{"formula": "RuMn₅O₈", "sg": "C2/m", "xc": "DFT (r2SCAN)", "density [g/cm³]": 5.37, "energy above competing phases [meV/atom]": 62, "cohesive energy [eV/atom]": 5.08}